Calculated properties

- wurtzite gallium antimonide(10-10) slab (P63mc), 14.9 Å film: DFT (PBEsol) surface energy 0.48 J/m²
- Ga2BAs3(11-20) slab (P3m1), 5.8 Å film: hybrid DFT (HSE06) ionization potential 5.47 eV
- Sn3ZrO8 (R-3): DFT (PBEsol) density 7.046 g/cm³, mean distance to the nearest neighbour 2.076 Å, lattice constant a 7.376 Å, lattice constant c 8.633 Å, mean distance from Sn to its 6 nearest neighbours 2.087 Å, mean distance from Zr to its 6 nearest neighbours 2.136 Å
- Ni3Zn (Pm-3m), Cu substituting for Zn, 25% Cu: DFT (PBEsol) density of states within about 0.4 eV of the Fermi level 1.257 states/eV per atom, spin polarisation near the Fermi level -32.84 %, net spin moment of the cell 4.705 μB, largest spin moment on one atom 0.400 μB
- GeBi2Sb2S7 (P3m1): rVV10 lattice constant a 4.008 Å, lattice constant c 21.70 Å
- Al4AsP3 (P-43m): DFT (PBE) (remark: doubtful: it includes the strain energy of another functional's geometry) energy of formation -0.59 eV per atom
- K2NaAlAs2 (Ibam), (010) surface, 22.7 Å film: HSE06@PBE electron affinity 1.06 eV
- InGaSSe, Te substituting for Se in a sheet, 1 in 9: BLYP (remark: doubtful) ionization potential 5.66 eV
- Ba4In2S5Te2 (P4/mbm), (100) surface, 12.7 Å film: DFT (PBE) calculated band gap 2.06 eV
- Th2Al, (101) film, about 9 Å thick, with In for the outermost Al: DFT (PBEsol) mean distance to the nearest neighbour 3.064 Å, height between the outermost atoms 7.351 Å, distance from a replaced site to the nearest atom of the rest of the film 3.105 Å
- NbHfCN(11-20) slab (R3m), 9.6 Å film: DFT (PBE) surface energy 2.73 J/m²
- tungsten diselenide, Mo at the W position in a sheet, 1 in 12: GFN1-xTB (tight binding) calculated widest gap near the Fermi level 1.900 eV, calculated gap between filled and empty levels 1.900 eV
- Cs8BaPbBr12 (R-3): DFT (PBE) transverse speed of sound in a polycrystal 1.135 km/s, elastic Debye temperature 104.6 K, hole mass (harmonic mean over directions) 3.917 m_e
- La2Si3N4O3 (P-421m), (100) surface, 7.8 Å film: DFT (PBEsol) electron affinity 2.20 eV
- Ti5NiBPbSi (Pm): DFT (PBEsol) volume 14.8 Å³ per atom
- zirconium triselenide (P21/m), atomically thin sheet, 1 layer: r²SCAN+D3(BJ) cleavage energy 0.36 J/m²